DFT results

compound	symmetry	case	functional	remark	result
Mg2Ti3O8	P4_332, no. 212	-	HSEsol	-	enthalpy of formation -3.17 eV/atom
Bi2TeS2	P321, no. 150	-	DFT-HSE06	-	calculated Eg (direct) 1.36 eV
Al2TeO6	P321, no. 150	F interstitial (F_{i})	the study of a defect (r2SCAN, against HSE06's band edges)	-	defect formation energy for a midgap Fermi level, minimized over the allowed atomic chemical potentials 5.37 eV; E_f(F_i) at EF = E_VBM + Eg/2 with μ_F at its elemental value 2.25 eV
CsNb14V9Mo2Cr12Si6Te2	P-6m2, no. 187	-	DFT-r2SCAN	-	net magnetic moment μ 0.00 μB per atom
Cs2Zn3S4	Ibam, no. 72	P replacing S (PS)	the study of a defect (r2SCAN, against HSE06's band edges)	-	defect formation energy for a midgap Fermi level, minimized over the allowed atomic chemical potentials 0.75 eV
Nb2ZnC	P6_3/mmc, no. 194	-	DFT-r2SCAN	-	enthalpy of formation -0.43 eV/atom
B7AsO12	P2_1/c, no. 14	-	DFT-r2SCAN	-	calculated energy band gap 5.80 eV
Mg3AsN	I4/mcm, no. 140	neutral vacant N site (VN), N-rich regime	DFT-r2SCAN	-	formation energy 4.29 eV
Tl2Ba3Mo3Re2O20	I4_1/a, no. 88	-	DFT-r2SCAN	-	Wulff-shape surface energy Σγ_hkl A_hkl/ΣA_hkl 0.25 J m-2; Wulff area fraction of the main facet family 54 %; flatness of the equilibrium crystal shape 2.85; Wulff shape elongation 1; sphericity (Wulff construction) 0.78; energy of formation for a particle 5 nanometres in size -2.273 eV/atom
YMgAu2Sn2	P-4m2	-	DFT-r2SCAN	-	calculated density 8.63 g/cc; energy above the convex hull of competing phases 40 meV per atom; cohesive energy 3.85 eV/atom; total density of states (TDOS) at EF 0.34 per eV per atom
NbCuSi	P4/nmm, no. 129	-	DFT-r2SCAN	-	calculated density 7.33 g/cc; energy above the convex hull of competing phases -31 meV per atom; cohesive energy 5.52 eV/atom; total density of states (TDOS) at EF 0.15 per eV per atom
BaCu2GeSe2S2	P3121	-	DFT-r2SCAN	-	G-modulus 29 GPa; Young's modulus 73 GPa
Ni3Al2Si	P-3m1, no. 164	-	DFT-PBEsol	-	volume per atom 11.4 Å3/atom
chalcopyrite CuAlS2	-	H interstitial (H_{i})	the study of a defect (r2SCAN+rVV10, against HSE06's band edges)	-	defect formation energy for a midgap Fermi level, minimized over the allowed atomic chemical potentials 1.80 eV; formation energy of interstitial H⁺ with the Fermi level at the valence band maximum 0.85 eV
Y2NiAl8	P4/mmm, no. 123	-	DFT-r2SCAN	-	net magnetic moment μ 0.00 μB per atom
KNi2GaO6	P-31m, no. 162	-	r2SCAN+U	-	volume per atom 13.3 Å3/atom
Nd6Y6B5I49	C2, no. 5	-	DFT-HSE06	4f levels left out	calculated Eg (direct) 3.70 eV
Sc10C5Sb4HF	P3m1	-	DFT-r2SCAN	-	calculated density 4.80 g/cc; energy above the convex hull of competing phases 237 meV per atom; cohesive energy 5.21 eV/atom; total density of states (TDOS) at EF 0.47 per eV per atom
DyPt3Si2	C2/m, no. 12	(1 0 -1) surface	DFT-r2SCAN	-	electron work function 4.62 eV
Ho16Ga31Sb	Cm, no. 8	-	DFT-HSE06	4f levels left out	calculated energy band gap 0.00 eV
Ti3CO2	Fddd, no. 70	-	DFT-r2SCAN	-	bulk modulus 230 GPa
SrFe2As2	I4/mmm	(103) surface	DFT-r2SCAN	-	electron work function 3.78 eV
Na4Cr5O10	C2/m, no. 12	-	r2SCAN+U	-	enthalpy of formation -2.24 eV/atom
ScTiRu4AlSi	P4/mmm, no. 123	-	r2SCAN, from the Fermi surface	-	mean plasma energy ħω_p 4.32 eV